DFT results

fluorine-functionalized amorphous HfO2 at a coverage of 6.7 F/nm², reaction MoO2Cl2 → MoO2Cl* + Cl* at a full inhibitor layer of (dimethylamino)trimethylsilane (bound by SiMe3(NMe2) + F* → C2H6N* + SiC3H9F; 2.5 per nm²), A = 1.19 nm², P = 10 Pa
functional: transition-state theory on HSE06-D3(BJ)//r2SCAN+rVV10
remark: not checked against measurements; from a constrained structure, not a true saddle; one patch of a glass that a learned potential made; the slab has a lower form; with estimated vibrations
log10 of the rate constant of the reaction from the adsorbed state in s⁻¹ (400 °C): 9.7